ordered Ta0.75Nb0.25VAl [#25] by r2SCAN+SOC => formation energy -0.25 eV per atom
SnHgTeSe [Cm] by B1WC => calculated band gap 0.92 eV